r2SCAN meta-GGA gives an O atom (bonded to 1 In and 3 Zn; 3.61 Å from the defect) at interstitial H (charge -1; as a hydroxyl; nearest metals In at 2.5 Å, In at 2.5 Å, In at 2.8 Å, Zn at 2.8 Å and In at 3.0 Å) in a-InGaZnO4 (cooling rate 270 K/ps) (remark: such values missed their lab check; a learned potential made the glass; metals trap two of the electrons, and in HSE06 such forms are almost never as stable as charge +1) a C_Q(¹⁷O) of 1.42 MHz and an EFG asymmetry parameter η of 0.57.
r2SCAN meta-GGA predicts that an O atom (bonded to 3 In; 2.73 Å from the defect) at interstitial H (charge -1; as H on metal; nearest metals In at 1.9 Å, In at 2.0 Å, In at 2.9 Å, In at 3.1 Å and In at 3.1 Å) in amorphous In2O3 (remark: such values missed their lab check; a learned potential made the glass; usually not the lowest form at this charge) has a C_Q(¹⁷O) of 3.35 MHz and an EFG asymmetry parameter η of 0.83.
r2SCAN meta-GGA predicts that an O atom (bonded to 1 In and 2 Ga; 2.60 Å from the defect) at interstitial H (charge -1; as H on metal; nearest metals In at 1.7 Å, Zn at 1.9 Å, Ga at 2.3 Å, Ga at 2.9 Å and In at 3.3 Å) in amorphous In-Ga-Zn oxide (In:Ga:Zn = 1:3:2) (remark: such values missed their lab check; a learned potential made the glass; usually not the lowest form at this charge) has a C_Q(¹⁷O) of 5.60 MHz and an EFG asymmetry parameter η of 0.34.
r2SCAN meta-GGA predicts that an O atom (bonded to 1 In and 2 Ga; 3.02 Å from the defect) at an O vacancy (charge 0; the missing O was bonded to 1 Ga and 2 Zn; nearest metals Zn at 1.6 Å, Ga at 1.6 Å, Zn at 2.2 Å, Zn at 2.6 Å and Ga at 3.3 Å) in amorphous In-Ga-Zn-O (In:Ga:Zn = 1:3:6) (remark: such values missed their lab check; a learned potential made the glass) has a C_Q(¹⁷O) of 4.77 MHz and an EFG asymmetry parameter η of 0.43.
LAK on r²SCAN geometries gives an O atom (bonded to 3 In at 2.01 to 2.16 Å) in amorphous indium-gallium oxide (3:1 In:Ga) (defect-free, quenched sample 2) (remark: such values missed their lab check; a learned potential made the glass) a C_Q(¹⁷O) of 3.43 MHz.
r2SCAN meta-GGA gives an O atom (bonded to 1 In and 3 Ga at 1.86 to 2.24 Å) in amorphous In-Ga-Zn-O (In:Ga:Zn = 2:1:2) (defect-free, quenched sample 2) (remark: such values missed their lab check; a learned potential made the glass) a C_Q(¹⁷O) of -2.01 MHz and an EFG asymmetry parameter η of 0.43.
r2SCAN meta-GGA gives an O atom (bonded to 2 Ga and 1 Zn; to 3 Ga and 1 Zn without the defect; 2.66 Å from the defect) at an O vacancy holding two H (charge 0; as two H on metals; the missing O was bonded to 1 In, 2 Ga and 1 Zn; nearest metals Ga at 1.8 Å, Ga at 2.1 Å, In at 2.1 Å, Zn at 2.6 Å and Zn at 3.6 Å) in amorphous In-Ga-Zn-O (In:Ga:Zn = 1:2:1) (remark: such values missed their lab check; a learned potential made the glass) a C_Q(¹⁷O) of -4.67 MHz and an EFG asymmetry parameter η of 0.78.
HSE06 on r²SCAN geometries predicts that an O atom (bonded to 3 In and 1 Zn at 1.98 to 2.34 Å) in amorphous indium-zinc oxide (1:1 In:Zn) (defect-free, quenched sample 4) (remark: such values missed their lab check; a learned potential made the glass) has a C_Q(¹⁷O) of 2.95 MHz.
r2SCAN meta-GGA gives an O atom (bonded to 1 Ga and 2 Zn; 2.90 Å from the defect) at an O vacancy holding one H (charge -1; as H on metal; the missing O was bonded to 2 In and 2 Zn; nearest metals Zn at 1.6 Å, In at 1.9 Å, Zn at 2.3 Å, In at 2.8 Å and Zn at 3.5 Å) in amorphous In-Ga-Zn-O (In:Ga:Zn = 1:1:2) (remark: such values missed their lab check; a learned potential made the glass; metals trap two of the electrons, and in HSE06 such forms are almost never as stable as charge +1) a C_Q(¹⁷O) of 4.59 MHz and an EFG asymmetry parameter η of 0.54.
LAK on r²SCAN geometries gives an O atom (bonded to 3 In; 3.50 Å from the defect) at an O vacancy (charge 0; the missing O was bonded to 2 In and 1 Ga; nearest metals In at 1.6 Å, In at 1.8 Å, Ga at 2.8 Å, In at 3.2 Å and In at 3.9 Å) in amorphous In-Ga-Zn-O (In:Ga:Zn = 4:1:1) (remark: such values missed their lab check; a learned potential made the glass; includes a lasting rearrangement of the glass) a C_Q(¹⁷O) of 5.22 MHz.
HSE06 on r²SCAN geometries gives an O atom (bonded to 4 Ga; to 3 Ga without the defect; 2.88 Å from the defect) at an O vacancy (charge +2; the missing O was bonded to 3 Ga; nearest metals Ga at 2.3 Å, Ga at 2.4 Å, Ga at 2.7 Å, Ga at 3.0 Å and Ga at 3.3 Å) in Ga2O3 in the amorphous phase (remark: such values missed their lab check; a learned potential made the glass; the sign means little, as η is near 1) a C_Q(¹⁷O) of 2.24 MHz.
LAK on r²SCAN geometries predicts that an O atom (bonded to 3 In and 1 Zn; 3.44 Å from the defect) at interstitial H (charge -1; as a hydroxyl; nearest metals Zn at 2.6 Å, In at 2.6 Å, In at 2.7 Å, Ga at 2.8 Å and Ga at 3.1 Å) in amorphous In-Ga-Zn-O (In:Ga:Zn = 4:2:3) (remark: such values missed their lab check; a learned potential made the glass; it may ionize in a larger cell; metals trap two of the electrons, and in HSE06 such forms are almost never as stable as charge +1) has a C_Q(¹⁷O) of 3.81 MHz.